Task: estimate the r²SCAN+rVV10 result for a 2D slab of hexagonal PbAt$_2$ (space group P6$_3$mc) (1 monolayer).
Answer: calculated band gap 2.39 eV